Computed values

## CdGa4As4Se in R3m
r²SCAN results
average net Bader charge per Cd atom: 0.71 e
average net Bader charge per Ga atom: 0.78 e
average net Bader charge per As atom: -0.75 e
average net Bader charge per Se atom: -0.82 e

## rubidium lead lanthanum chloride RbPbLaCl6 in P-31c, no. 163
r2SCAN+rVV10 results
average net Bader charge per Rb atom: 0.88 e
average net Bader charge per Pb atom: 1.35 e
average net Bader charge per La atom: 2.12 e
average net Bader charge per Cl atom: -0.72 e

## copper manganese neptunium oxide CuMnNp2O8 in P-1, no. 2
r2SCAN+U results
average net Bader charge per Cu atom: 1.28 e
average net Bader charge per Mn atom: 1.87 e
average net Bader charge per Np atom: 2.80 e
average net Bader charge per O atom: -1.09 e

## rhodium tantalum germanide Rh2TaGe in Cmcm, no. 63
r²SCAN results
average net Bader charge per Rh atom: -0.78 e
average net Bader charge per Ta atom: 1.55 e
average net Bader charge per Ge atom: 0.02 e

## C18H12Cl3OP in P-1
r2SCAN+rVV10 results
average net Bader charge per C atom: -0.11 e
average net Bader charge per H atom: 0.09 e
average net Bader charge per P atom: 3.21 e
average net Bader charge per O atom: -1.52 e
average net Bader charge per Cl atom: -0.24 e

## rubidium yttrium selenide RbYSe2 in R-3m, no. 166
r2SCAN+rVV10 results
average net Bader charge per Rb atom: 0.79 e
average net Bader charge per Y atom: 1.98 e
average net Bader charge per Se atom: -1.38 e

## Mn-Co-Ga-Al compound Mn2Co4GaAl in P4/mmm, no. 123
r²SCAN results
average net Bader charge per Mn atom: 0.49 e
average net Bader charge per Co atom: -0.78 e
average net Bader charge per Ga atom: 0.21 e
average net Bader charge per Al atom: 1.94 e

## barium strontium antimonide BaSrSb in P4/nmm, no. 129
r2SCAN+rVV10 results
average net Bader charge per Ba atom: 1.16 e
average net Bader charge per Sb atom: -2.04 e

## CsCuTiSe3 in P21/m
r2SCAN+rVV10 results
average net Bader charge per Cs atom: 0.79 e
average net Bader charge per Cu atom: 0.36 e
average net Bader charge per Ti atom: 1.73 e
average net Bader charge per Se atom: -0.96 e

## sodium bismuth uranium sulfide NaBi2US6 in R3, no. 146
r2SCAN+rVV10 results
average net Bader charge per Na atom: 0.86 e
average net Bader charge per Bi atom: 1.42 e
average net Bader charge per U atom: 2.18 e
average net Bader charge per S atom: -0.98 e

## cesium silver gallium chloride CsAgGa2Cl8 in P-3, no. 147
r2SCAN+rVV10 results
average net Bader charge per Cs atom: 0.89 e
average net Bader charge per Ag atom: 0.65 e
average net Bader charge per Ga atom: 1.64 e
average net Bader charge per Cl atom: -0.60 e

## indium iridium fluoride InIrF6 in C2/m, no. 12
r2SCAN+rVV10 results
average net Bader charge per In atom: 2.22 e
average net Bader charge per Ir atom: 1.78 e
average net Bader charge per F atom: -0.67 e

## Y-Co-Al compound YCo2Al in Pmma, no. 51
r²SCAN results
average net Bader charge per Y atom: 1.54 e
average net Bader charge per Co atom: -0.74 e
average net Bader charge per Al atom: -0.06 e

## Tl12PoS5 in C2/m
r2SCAN+rVV10 results
average net Bader charge per Tl atom: 0.45 e
average net Bader charge per Po atom: -0.57 e
average net Bader charge per S atom: -0.97 e

## GeP in Cmc2_1, no. 36
r2SCAN+rVV10 results
average net Bader charge per Ge atom: 0.51 e
average net Bader charge per P atom: -0.51 e

## lanthanum tin silicide La6Sn2Si in Amm2, no. 38
r²SCAN results
average net Bader charge per La atom: 0.95 e
average net Bader charge per Sn atom: -1.87 e
average net Bader charge per Si atom: -1.98 e

## Tl2Ni3PdSe6 in P-3m1
r²SCAN results
average net Bader charge per Tl atom: 0.51 e
average net Bader charge per Ni atom: 0.35 e
average net Bader charge per Pd atom: 0.30 e
average net Bader charge per Se atom: -0.40 e

## Ce3UO8 in R-3m
r2SCAN+U results
average net Bader charge per Ce atom: 2.36 e
average net Bader charge per U atom: 2.87 e
average net Bader charge per O atom: -1.25 e

## Ba4Bi2S in I4/mmm
r2SCAN+rVV10 results
average net Bader charge per Ba atom: 1.32 e
average net Bader charge per Bi atom: -1.91 e
average net Bader charge per S atom: -1.47 e

## Ba3SrN2F2 in Cm
r²SCAN results
average net Bader charge per Ba atom: 1.35 e
average net Bader charge per Sr atom: 1.51 e
average net Bader charge per N atom: -1.88 e
average net Bader charge per F atom: -0.90 e

## Pd7AgGe2 in I4/mmm
r²SCAN results
average net Bader charge per Pd atom: -0.18 e
average net Bader charge per Ag atom: 0.14 e
average net Bader charge per Ge atom: 0.56 e

## TiNbMnRu in P4mm
r²SCAN results
average net Bader charge per Ti atom: 1.34 e
average net Bader charge per Nb atom: 0.91 e
average net Bader charge per Mn atom: -0.87 e
average net Bader charge per Ru atom: -1.39 e

## LaAg4Zn2 in I4/mmm
r²SCAN results
average net Bader charge per La atom: 1.52 e
average net Bader charge per Ag atom: -0.46 e
average net Bader charge per Zn atom: 0.16 e

## Zr-Ir-Al compound ZrIr3Al2 in P4/mmm, no. 123
r²SCAN results
average net Bader charge per Zr atom: 1.67 e
average net Bader charge per Ir atom: -2.06 e
average net Bader charge per Al atom: 2.25 e